{"compound": "GaZrSb", "space_group": "I4/mmm, no. 139", "method": "r²SCAN", "net spin moment [μ_B/atom]": 0.0}
{"compound": "TlIr2P2", "space_group": "I4/mmm, no. 139", "method": "r2SCAN+rVV10", "net spin moment [μ_B/atom]": 0.0}